{"compound": "Ta2NbCN2", "space_group": "Cm", "system": "neutral N vacancy (next to 4 Nb and 2 Ta), 36-atom cell, from the pure elements", "method": "hybrid DFT (HSE06)", "remark": "doubtful: it includes the strain energy of another functional's geometry", "formation enthalpy [eV]": 3.9}